GGA-PBEsol run on thortveitite-type Sc2Ge2O7 (space group C2/m), Y substituting for Sc, 1 in 6 finished: ΔE_sub = -0.60 eV
r2SCAN meta-GGA run on NaGeSbO5 (space group C2/c, No. 15), S_O defect (site 2 of 3), 1 in 20 finished: ΔE_sub = 3.14 eV
r2SCAN meta-GGA run on Cd3SSe2 (space group P31m), Te substituting for Se (site 2 of 2), 1 in 12 finished: ΔE_sub = 0.45 eV
r2SCAN meta-GGA run on Sr2AgGeSi2 (space group Fmmm, No. 69), Ga_Si defect, 1 in 8 finished: ΔE_sub = 0.07 eV
PET-OMat-S (machine-learned potential) run on perovskite CaTiO3 (space group Pnma, No. 62), Sr_Ca defect, 1 in 8 finished: ΔE_sub = 0.22 eV
GGA-PBEsol run on Ca4AlSn3 (space group C2/c), Na substituting for Ca, 1 in 16 (remark: doubtful) finished: ΔE_sub = 0.97 eV
SG4 run on CdHg2ZnS4 (space group I-42m), Ga substituting for Zn, 1 in 4 finished: ΔE_sub = 0.54 eV
r²SCAN-L run on δ-WN (space group P-6m2, No. 187), Cd_W defect, 1 in 18 (remark: doubtful: it includes the strain energy of another functional's geometry) finished: ΔE_sub = 0.36 eV
HSE06 hybrid DFT run on Cu3NbSeTe3 (space group R3m, No. 160), Cl_Se defect, 1 in 4 (remark: doubtful: it includes the strain energy of another functional's geometry) finished: ΔE_sub = 1.35 eV
HSE06 hybrid DFT run on GeSi4C2 (space group Cm, No. 8), As_Si defect (site 5 of 8), 1 in 24 finished: ΔE_sub = 0.04 eV
r²SCAN+rVV10 run on Ca4In2O (space group I41/amd, No. 141), Pb_Ca defect (13-fold site), 1 in 16 (remark: doubtful: it includes the strain energy of another functional's geometry) finished: ΔE_sub = 1.14 eV
TM run on Au4Sn3 (space group I-43d), Bi substituting for Sn, 1 in 12 (remark: doubtful: it includes the strain energy of another functional's geometry) finished: ΔE_sub = 0.31 eV
GGA-PBEsol run on Cd2Zn3O5 (space group Imm2, No. 44), La_Cd defect, 1 in 6 finished: ΔE_sub = -4.61 eV
DFT-LDA run on Sc6As2Te3Se (space group P-1, No. 2), Cl_Te defect (site 1 of 2), 1 in 9 (remark: doubtful: it includes the strain energy of another functional's geometry) finished: ΔE_sub = -0.35 eV
r²SCAN+SOC run on Ti2Rh (space group I4/mmm, No. 139), Ta_Rh defect, 1 in 9 (remark: doubtful: it includes the strain energy of another functional's geometry) finished: ΔE_sub = 2.84 eV
r²SCAN+D3(BJ)-ATM run on Ag3VTe4 (space group Pmn21, No. 31), Ta_V defect, 1 in 4 finished: ΔE_sub = -0.07 eV
OFR2 run on Fr4TeO5 (space group I4), Nb substituting for Te, 1 in 4 (remark: doubtful: it includes the strain energy of another functional's geometry) finished: ΔE_sub = -4.75 eV
LAK run on AlB2-type ScB2 (space group P6/mmm), V substituting for Sc, 1 in 8 (remark: doubtful: it includes the strain energy of another functional's geometry) finished: ΔE_sub = 0.19 eV
r²SCAN+D3(BJ)-ATM run on SbS2 (space group C2/m, No. 12), Sn_Sb defect (site 2 of 2), 1 in 12 finished: ΔE_sub = 0.25 eV
PET-OMat-S (machine-learned potential) run on Ag3BiSe4 (space group I-42m), Hg substituting for Ag (site 1 of 2), 1 in 12 finished: ΔE_sub = -0.33 eV
HSE06 hybrid DFT run on LaPdZn11 (space group P-1, No. 2), In_Zn defect (next to 1 Pd and 9 Zn), 1 in 22 finished: ΔE_sub = 0.09 eV
PET-OMat-S (machine-learned potential) run on Zr2Si (space group I4/mcm, No. 140), Mn_Zr defect, 1 in 16 finished: ΔE_sub = 1.77 eV
DFT-LDA run on ZrVCu2Ge4 (space group P4mm), Ga substituting for Ge (next to 4 Cu and 4 V), 1 in 16 (remark: doubtful: it includes the strain energy of another functional's geometry) finished: ΔE_sub = -0.10 eV
HSE06 hybrid DFT run on KHS (space group Cmcm, No. 63), Sb_S defect, 1 in 8 finished: ΔE_sub = 3.04 eV
r2SCAN meta-GGA run on Al2MoO6 (space group P42/mnm), Ta substituting for Mo, 1 in 4 finished: ΔE_sub = -1.89 eV
PET-OMat-S (machine-learned potential) run on ZrSn3S6Te2 (space group Cm, No. 8), Cl_S defect (site 2 of 4), 1 in 12 finished: ΔE_sub = -0.99 eV
HSE06 hybrid DFT run on TaRuPd2 (space group P4/mmm, No. 123), Fe_Ru defect, 1 in 8 (remark: doubtful: it includes the strain energy of another functional's geometry) finished: ΔE_sub = -0.19 eV
PET-OMat-S (machine-learned potential) run on Sr4GaSi3 (space group Pmm2, No. 25), Al_Si defect (site 1 of 3), 1 in 12 finished: ΔE_sub = 0.50 eV
OFR2 run on GaAl2BP4 (space group Amm2), Si substituting for Al, 1 in 8 (remark: doubtful: it includes the strain energy of another functional's geometry) finished: ΔE_sub = 1.42 eV
GGA-PBEsol run on MgIrNiGa (space group F-43m, No. 216), Co_Ni defect, 1 in 8 finished: ΔE_sub = 0.32 eV
HSE06 hybrid DFT run on MgScSe2 (space group P-3m1, No. 164), N_Se defect (next to 3 Mg and 3 Sc), 1 in 18 finished: ΔE_sub = 0.68 eV
r2SCAN meta-GGA run on double perovskite La2NiRuO6, Sb_Ni defect, 1 in 4 (remark: doubtful) finished: ΔE_sub = 0.85 eV